At the r²SCAN shifted to the HSE06 gap level, trigonal AgCs2H6Ir in P-3m1 shows a refractive index at 589 nm (across c) of 1.88 and a refractive index at 589 nm (along c) of 2.04.

At the r²SCAN+rVV10 level, triclinic C18H26CuN4O4S2 in P-1 shows a site moments (Cu) of 0.64 μB.

At the r2SCAN level, rhombohedral LaRh9Y2 in R-3m shows a unscreened plasma energy of free electrons of 3.78 eV, a least unscreened plasma energy over polarisations of 3.30 eV, a lowest plasmon of 10.03 eV, a plasmonic quality −ε1/ε2 at 633 nm of 0.45, a sunlight absorbed by an opaque piece of 32 % and a daylight through a 10 nm film of 18 %.

According to r2SCAN, tetragonal Ni2Si2Zr in P4/nmm has a states at the Fermi level per eV per atom of its element (Zr 4d) of 0.60, a states at the Fermi level per eV per atom of its element (Ni 3d) of 0.37 and a states at the Fermi level per eV per atom of its element (Si 3p) of 0.15.

At the r²SCAN+rVV10 level, triclinic C10H10MnN8O6 in P-1 shows a field gradient Vzz (Mn) of 4.03 ×10²¹ V/m², a field gradient's asymmetry (Mn) of 0.13, a quadrupole coupling size (Mn) of 32.1 MHz and a highest NQR line (Mn) of 9.61 MHz.

According to r²SCAN+rVV10, tetragonal RhSnSr in P4/nmm has a permittivity at 633 nm (ε1) of -4.8 and a permittivity at 633 nm (ε2) of 17.

At the r2SCAN level, tetragonal La2NiPt3Si4 in P-4m2 shows a mean Bader basin volume (La) of 19.9 Å³, a mean Bader basin volume (Ni) of 14.6 Å³, a mean Bader basin volume (Pt) of 23.8 Å³ and a mean Bader basin volume (Si) of 13.2 Å³.

At the r2SCAN level, hexagonal AlPd3Y2 in P6_3/mmc shows an elastic constant (C11) of 204 GPa, an elastic constant (C12) of 63.0 GPa, an elastic constant (C13) of 75.9 GPa, an elastic constant (C33) of 208 GPa and an elastic constant (C44) of 24.4 GPa.

At the r2SCAN level, La2MgCu2 in P4/mbm shows a mean Bader basin volume (La) of 25.4 Å³, a mean Bader basin volume (Mg) of 18.2 Å³ and a mean Bader basin volume (Cu) of 27.1 Å³.

According to r²SCAN+U, rhombohedral F6FeSc in R-3 has a gap slope with pressure of -90.6 meV/GPa, a computed gap slope with log volume of 1.07 eV, a computed least direct gap slope with log volume of 1.07 eV, a log moment slope with log volume of 0.00 and a hydrostatic bulk modulus of 11.8 GPa.

According to r²SCAN+rVV10, monoclinic Ca2Na3Se6Ta in C2/m has a nearest neighbours (Ta–Se) of 2.60 Å, a nearest neighbours (Ca–Se) of 2.90 Å and a nearest neighbours (Na–Se) of 2.90 Å.

According to r²SCAN+U, Ag2MnHCl6 in Pnnm has a mean Bader charge (Ag) of 0.69 e, a mean Bader charge (Mn) of 1.55 e, a mean Bader charge (H) of 0.43 e and a mean Bader charge (Cl) of -0.56 e.